Computed values

compound, space group, case, functional, shear elastic modulus [GPa], Young modulus [GPa]
Pd2Sn3Sb, "P-4m2, #115", -, DFT-r2SCAN, 13.1, 37.6
Li2MoO4 (dilithium molybdate), "Pmn21, #31", non-spin-polarized, DFT-r2SCAN, 16, 41
lithium tungsten oxide-IV, "C2/c, #15", -, r2SCAN+rVV10, 56, 138
OsTeSe, "P213, #198", -, DFT-r2SCAN, 104, 253
Zr7Cu2Te2, "Imm2, #44", -, DFT-r2SCAN, 49, 127
full-Heusler Ni2HfSn, "Fm-3m, #225", -, DFT-r2SCAN, 56, 152
GdIrSn, "P-62m, #189", -, DFT-r2SCAN, 40.7, 110
AgHg2AlSe4, "I-42m, #121", -, r2SCAN+rVV10, 14, 39
Sc2CrBe3, "R-3m, #166", non-spin-polarized, DFT-r2SCAN, 51, 131
CrNi3B4, Pm, -, DFT-r2SCAN, 137, 354
V3Re3RuSi, "R-3m, #166", non-spin-polarized, DFT-r2SCAN, 144, 371
LaRh6Si4, P-6m2, -, DFT-r2SCAN, 95, 248
Li3NbO4 (lithium orthoniobate), "Cmcm, #63", -, DFT-r2SCAN, 21.5, 58
NaCuSb, P63/mmc, -, DFT-r2SCAN, 15, 40
Ce3Ni2B2N3, "I4/mmm, #139", non-spin-polarized, DFT-r2SCAN, 94, 239
Fe3Al2B3O12, "Ia-3d, #230", -, r2SCAN+U, 133, 338
BiPO4 (bismuth(III) phosphate), "P21/m, #11", -, DFT-r2SCAN, 36.6, 92
ZrCuSiAs, "P4/nmm, #129", -, DFT-r2SCAN, 83, 205
PrRe4Si2, "Pnnm, #58", -, DFT-PBE, 103.1, 269
Os7Ir5, "R-3, #148", -, DFT-r2SCAN, 247, 617
YCuAl, "P-62m, #189", -, DFT-PBE, 41, 106
TlMn3AlO8, "R3m, #160", -, r2SCAN+rVV10, 34, 87
NaCl-type protactinium nitride, -, -, DFT-r2SCAN, 101, 265
Si2B11O10S7, "P-3, #147", -, r2SCAN+rVV10, 28, 70